DFT results

- Cd₅MgS₂Te₄ in Cm, #8, neutral Mg self-interstitial, relative to the pure elements, supercell of 24 atoms: LDA (remark: doubtful: it includes the strain energy of another functional's geometry) defect formation energy 0.48 eV